First-principles data

Task: estimate the r²SCAN result for an N vacancy near the interface of Si3N4 on Si(001) (0.3 Å into the amorphous Si3N4 from interface 1, at a site bonded to 3 Si) (remark: one site in one model; the carrier is trapped on other atoms nearby; the defect moves or rebonds away from this site; not converged with the cell's size; the same calculation in HSE06 missed its lab check).
Answer: transition level above valence band of Si (0/-1) 0.27 eV

Q: What does scalar-relativistic ωB97M-V give for an isolated pair of neutral Cl and Fe atoms (lowest electronic state found, head-on collision, by centre-of-mass energy) (remark: not checked against measurements)?
A: The distance of closest approach (at 1 eV) is 1.580 Å, the distance of closest approach (at 3 eV) is 1.513 Å, the distance of closest approach (at 10 eV) is 1.363 Å, the distance of closest approach (at 30 eV) is 1.157 Å, the distance of closest approach (at 100 eV) is 0.892 Å and the distance of closest approach (at 300 eV) is 0.691 Å.

Q: What does r²SCAN+rVV10 give for atomic O adsorbed on GaN(0001), with three F for every four top Ga atoms (surface concentration 0.95E14 cm-2) (remark: the slab has an unscreened polarization field; a bond of the surface opens)?
A: The deformation energy of the surface is 1.40 eV, the interaction energy of the deformed adsorbate and surface is -4.32 eV, the nonlocal dispersion term of the adsorption energy is -0.14 eV, the zero-point energy change on adsorption is 0.08 eV and the highest harmonic wavenumber of the adsorbate is 833 cm-1.

Q: What does PBE0-D3(BJ)//ωB97X-D3(BJ) give for the gas-phase dissociative ionization e⁻ + SnCl4(OMe2) → SnCl3(OMe2)⁺ + Cl + 2 e⁻ (remark: not checked against measurements)?
A: The thermochemical threshold energy at 0 K is 10.35 eV.